Computed values

r2SCAN+rVV10 run on Cs2ReCl6 (Fm-3m) finished: shear modulus = 8.9 GPa, elastic modulus = 22.5 GPa, Poisson's ratio = 0.26, crystal density = 4.20 g/cm^3, modulus of hydrostatic compression = 15.9 GPa, universal anisotropy index A^U = 0.37
r2SCAN run on orthorhombic Sc3ZnC4 (Immm, orthorhombic) finished: shear modulus = 117 GPa, elastic modulus = 282 GPa, Poisson's ratio = 0.20, crystal density = 4.41 g/cm^3, modulus of hydrostatic compression = 158 GPa, universal anisotropy index A^U = 0.19